Simulation summary

Calculations on Mg6RhIr in Pmm2 with r²SCAN yield an unscreened intraband plasma energy of 4.84 eV, a minimum Drude plasma frequency over polarization directions of 4.41 eV, a lowest bulk plasmon energy of 13.88 eV, a Q_LSP (−ε′/ε″) at 633 nm of 0.35, a solar absorptivity of the opaque material of 36 % and a daylight transmission at 10 nm thickness of 26 %.